Compound, Space group, Functional, Remark, Result
Ca5P8, C2/m, the RPA on formation and cohesion (on r2SCAN's orbitals), -, random-phase-approximation (RPA) formation energy -1.02 eV per atom; RPA atomization energy per atom 3.68 eV per atom
CaBaB₄C₄, P4/nbm, the RPA on formation and cohesion (on r2SCAN's orbitals), -, random-phase-approximation (RPA) formation energy -0.37 eV per atom; RPA atomization energy per atom 5.79 eV per atom
Zr₂Hf₂CN₃, R-3m, the RPA on formation and cohesion (on r2SCAN's orbitals), from hcp Zr, random-phase-approximation (RPA) formation energy -1.66 eV per atom
Sc₃LiRb₂S₆, P-3m1, the RPA on formation and cohesion (on r2SCAN's orbitals), -, random-phase-approximation (RPA) formation energy -2.01 eV per atom
LiB₃C₃N₂, Pnma, the RPA on formation and cohesion (on r2SCAN's orbitals), -, random-phase-approximation (RPA) formation energy -0.66 eV per atom; RPA atomization energy per atom 6.11 eV per atom
LiLa3HfTiO9, P-1, the RPA on formation and cohesion (on r2SCAN's orbitals), from hcp Ti, random-phase-approximation (RPA) formation energy -3.51 eV per atom
NaCrSe2, R-3m, the RPA on formation and cohesion (on r2SCAN's orbitals), -, random-phase-approximation (RPA) formation energy -1.05 eV per atom; RPA atomization energy per atom 3.40 eV per atom
Br₂O₅ (dibromine pentoxide), P2₁/c, the RPA on formation and cohesion (on r2SCAN's orbitals), -, random-phase-approximation (RPA) formation energy 0.37 eV per atom; RPA atomization energy per atom 1.72 eV per atom